| Crystal | Case | Theory | Remark | Passivation reaction energy referenced to N2 molecules, with the Fermi level at mid-gap of amorphous InGaZnO4 (negative = exothermic) [eV] | ΔE_pass for NH3 → passivated defect + 3/2 H2, EF at midgap of a-InGaZnO4 (negative = exothermic) [eV] |
|---|---|---|---|---|---|
| V_O–N complex near the a-SiO2/a-InGaZnO4 interface | in the amorphous SiO2, 1.6 Å away from interface 1 | hybrid DFT (HSE06) | one site in one model; not checked against measurements | 3.10 | 4.22 |